DFT results

Q: What does r2SCAN meta-GGA give for the (100) facet of IrSiP in Pmn2_1?
A: The workfunction is 4.89 eV.

Task: estimate the the bands' velocities (r2SCAN, with PBEsol's spin-orbit correction) result for rock salt PaC (spin-orbit: if heavy).
Answer: r2SCAN plasma energy including any spin-orbit correction 5.43 eV

Q: What does r2SCAN meta-GGA give for Ca6CSb2O in Fm-3m?
A: The total magnetic moment per atom is 0.00 μB/atom.

Q: What does r2SCAN meta-GGA give for YW2O6 (yttrium tungsten oxide) in Pmc2_1?
A: The shear elastic modulus is 75 GPa and the E is 199 GPa.

Task: estimate the r2SCAN, for the best-conducting or the mean polarisation result for Ga4Zn2O7F in R3m.
Answer: photon energy at which the imaginary part of the interband dielectric function reaches 1 (highest-conductivity polarization or polarization average) 0.59 eV and lowest plasmon energy (best-conducting or mean polarization) 1.85 eV

Q: What does r2SCAN meta-GGA give for the (30-31) facet of intermetallic CoNi3 in P6_3/mmc?
A: The workfunction is 4.71 eV.

Q: What does r2SCAN meta-GGA give for MnAlB (manganese aluminum boride) in Cmcm?
A: The total magnetic moment per atom is 0.00 μB/atom.

Task: estimate the HSEsol result for Mg5Ca3LiP5S in P3m1.
Answer: total magnetic moment per atom 0.00 μB/atom

Q: What does r2SCAN meta-GGA give for the (11-26) surface of Hf3O in R-3c?
A: The workfunction is 3.44 eV.

Q: What does r2SCAN+rVV10 give for MgGeTe2 in R-3m?
A: The bulk modulus B0 is 53 GPa.

Task: estimate the G0W0 with spin-orbit coupling result for AgTaO3 in R-3c.
Answer: calculated energy gap 3.59 eV

Task: estimate the r2SCAN meta-GGA result for La2MgO4 (lanthanum magnesium oxide) in P4_2/ncm.
Answer: total magnetic moment per atom 0.00 μB/atom

Task: estimate the r2SCAN meta-GGA result for V4Be2C5 (vanadium beryllium carbide) in R-3m (remark: the magnetic order is undecided).
Answer: site magnetic moment (max.) 0.37 μ_B, μ_0M_s 0.00 T, magnitude of the spin polarisation of the Fermi-level density of states 0.00 % and E(lowest non-FM order) − E(FM) -3 meV per magnetic atom

Q: What does HSE06 hybrid DFT give for BeSiO3 in R-3c?
A: The cell volume per atom is 7.2 Å³/atom.

Q: What does HSE06 hybrid DFT give for Nb4Sr2BaO8Te in P2_1/m?
A: The calculated energy gap is 1.58 eV.

Q: What does strained cells' levels (r2SCAN, without spin-orbit coupling) give for ordered Mg0.125Cd0.875Te2 in P-1?
A: The deformation potential Ξ of the conduction band is 1.4 eV.